DFT results

| crystal | case | theory | remark | result |
|---|---|---|---|---|
| Co_3 on clean RuO$_{2}$(110) | lowest-lying isomer found, unreacted with the support | r²SCAN+rVV10 | this method missed its lab check; rests on an intact structure that is metastable against reacting with the surface; the slab's magnetism may be an artefact | cluster binding energy per atom vs. separated adatoms on the surface (positive = bound) 0.22 eV |
| cluster of 4 Ta atoms on α-cristobalite SiO$_{2}$(101) terminated by 2.4 OSi(CH3)3 and 2.4 OH groups per square nanometer | lowest-lying isomer found, unreacted with the support | r²SCAN+rVV10 | this method missed its lab check; an atom lies within the surface; may include a change of the surface itself; includes the cost of raising sunken adatoms to the surface; rests on an intact structure that is metastable against reacting with the surface | cluster binding energy per atom vs. separated adatoms on the surface (positive = bound) 3.63 eV; detachment energy of one atom to an isolated adatom 5.17 eV |
| 2-atom Mn cluster on bare W-terminated WC(0001) | lowest-lying isomer found, unreacted with the support | PBEsol | the same calculation in r2SCAN+rVV10 missed its lab check | cluster binding energy per atom vs. separated adatoms on the surface (positive = bound) 0.11 eV; detachment energy of one atom to an isolated adatom 0.21 eV; cohesive energy per atom of the adsorbed cluster, including its bonding to the surface, vs. free atoms (positive = bound) 3.60 eV |
| Pt2 adsorbed on clean wurtzite ZnO(10$\bar{1}$0) | lowest-lying isomer found, unreacted with the support | PBEsol | the same calculation in r2SCAN+rVV10 missed its lab check; the intact adatom is only metastable | cluster binding energy per atom vs. separated adatoms on the surface (positive = bound) 0.61 eV; detachment energy of one atom to an isolated adatom 1.22 eV |
| 4-atom Mn cluster on the β-Si$_{3}$N$_{4}$(10$\bar{1}$0) surface terminated by 4.5 NH$_{2}$ and 4.5 NH per nm² | lowest-lying isomer found, unreacted with the support | HSE06+D3(BJ)//r²SCAN+rVV10 | the same calculation in r2SCAN+rVV10 missed its lab check; may include a change of the surface itself; its magnetic state differs between methods | cluster binding energy per atom vs. separated adatoms on the surface (positive = bound) 0.64 eV; cohesive energy per atom of the adsorbed cluster, including its bonding to the surface, vs. free atoms (positive = bound) 1.26 eV; ΔE of fission into supported clusters of size 2 and 2 1.62 eV |
| 3-atom Ir cluster adsorbed on Cl-passivated Si(100)-2×1, one Cl bonded to every dimer atom | lowest-energy configuration found, surface reaction allowed | PBEsol | the same calculation in r2SCAN+rVV10 missed its lab check; an atom lies within the surface; may include a change of the surface itself; the lowest form lies wholly beneath the top layer; it reacts with the surface, and a lower structure may well be missing | cluster binding energy per atom vs. separated adatoms on the surface (positive = bound) 0.82 eV |
| a 4-atom Nb cluster on Ta(110) | lowest form found, unreacted with the surface | r²SCAN+rVV10 | this method missed its lab check | cluster binding energy per atom vs. separated adatoms on the surface (positive = bound) 0.50 eV; detachment energy of one atom to an isolated adatom 0.77 eV; energy per atom relative to the bulk metal 0.44 eV; cohesive energy per atom of the adsorbed cluster, including its bonding to the surface, vs. free atoms (positive = bound) 6.32 eV; ΔE of fission into supported clusters of size 2 and 2 0.93 eV |
| a 6-atom Re cluster on monolayer MoS2 | lowest form found, unreacted with the surface | rev-vdW-DF2 | the same calculation in r2SCAN+rVV10 missed its lab check; the intact adatom is only metastable | cluster binding energy per atom vs. separated adatoms on the surface (positive = bound) 3.23 eV; detachment energy of one atom to an isolated adatom 4.23 eV |
| 3-atom antimony cluster on the (111) surface of platinum | lowest-lying isomer found, unreacted with the support | r²SCAN+rVV10 | this method missed its lab check; a larger cell may hold a lower, longer shape; the program warned about an electronic state | cluster binding energy per atom vs. separated adatoms on the surface (positive = bound) -0.33 eV; detachment energy of one atom to an isolated adatom -0.47 eV; cohesive energy per atom of the adsorbed cluster, including its bonding to the surface, vs. free atoms (positive = bound) 4.71 eV |
| a 3-atom Mg cluster on bare ZrN(100) | lowest form found, unreacted with the surface | RPBE | the same calculation in r2SCAN+rVV10 missed its lab check | cluster binding energy per atom vs. separated adatoms on the surface (positive = bound) 0.29 eV; detachment energy of one atom to an isolated adatom 0.45 eV; energy per atom relative to the bulk metal 0.44 eV; cohesive energy per atom of the adsorbed cluster, including its bonding to the surface, vs. free atoms (positive = bound) 0.89 eV |
| Mg_5 adsorbed on C54-phase TiSi$_{2}$(001), clean surface | lowest-lying isomer found, unreacted with the support | r²SCAN+rVV10 | this method missed its lab check; rests on an intact structure that is metastable against reacting with the surface; the thin slab distorts; the surface is metastable, as it has a lower form | cluster binding energy per atom vs. separated adatoms on the surface (positive = bound) 0.47 eV; detachment energy of one atom to an isolated adatom 0.59 eV; energy per atom relative to the bulk metal 0.10 eV; cohesive energy per atom of the adsorbed cluster, including its bonding to the surface, vs. free atoms (positive = bound) 1.71 eV; ΔE of fission into supported clusters of size 3 and 2 0.74 eV |
| Fe_2 on single-layer MoTe$_{2}$ | lowest-lying isomer found, unreacted with the support | r²SCAN+rVV10 | this method missed its lab check; an atom lies within the surface; includes the cost of raising sunken adatoms to the surface; rests on an intact structure that is metastable against reacting with the surface | cluster binding energy per atom vs. separated adatoms on the surface (positive = bound) -1.04 eV; detachment energy of one atom to an isolated adatom -2.09 eV |
| a 3-atom Mg cluster on TiN(111), with a full layer of O in the places of the next N | lowest form found, unreacted with the surface | PBEsol | the same calculation in r2SCAN+rVV10 missed its lab check; an idealized termination | cluster binding energy per atom vs. separated adatoms on the surface (positive = bound) -0.24 eV; detachment energy of one atom to an isolated adatom -0.20 eV; energy per atom relative to the bulk metal -0.67 eV; cohesive energy per atom of the adsorbed cluster, including its bonding to the surface, vs. free atoms (positive = bound) 2.39 eV |
| Sb_5 on clean TaC(100) | lowest-lying isomer found, unreacted with the support | RPBE | the same calculation in r2SCAN+rVV10 missed its lab check | cluster binding energy per atom vs. separated adatoms on the surface (positive = bound) -0.17 eV; detachment energy of one atom to an isolated adatom -0.23 eV; cohesive energy per atom of the adsorbed cluster, including its bonding to the surface, vs. free atoms (positive = bound) 2.45 eV; ΔE of fission into supported clusters of size 3 and 2 0.73 eV |
| a 6-atom Ag cluster on bare rutile TiO2(110) | lowest form found, unreacted with the surface | PBEsol | the same calculation in r2SCAN+rVV10 missed its lab check; depends on the slab's thickness | cluster binding energy per atom vs. separated adatoms on the surface (positive = bound) 1.08 eV; detachment energy of one atom to an isolated adatom 1.16 eV; energy per atom relative to the bulk metal 1.07 eV; cohesive energy per atom of the adsorbed cluster, including its bonding to the surface, vs. free atoms (positive = bound) 2.02 eV; ΔE of fission into supported clusters of size 4 and 2 1.41 eV; ΔE of fission into supported clusters of size 3 and 3 0.78 eV |
| a 6-atom Zn cluster on bare GaAs(110) | lowest form found, unreacted with the surface | r²SCAN+rVV10 | this method missed its lab check; the flat form isn't level | cluster binding energy per atom vs. separated adatoms on the surface (positive = bound) 0.09 eV; detachment energy of one atom to an isolated adatom 0.32 eV; energy per atom relative to the bulk metal 0.57 eV; cohesive energy per atom of the adsorbed cluster, including its bonding to the surface, vs. free atoms (positive = bound) 1.11 eV; ΔE of fission into supported clusters of size 4 and 2 0.57 eV; ΔE of fission into supported clusters of size 3 and 3 0.25 eV |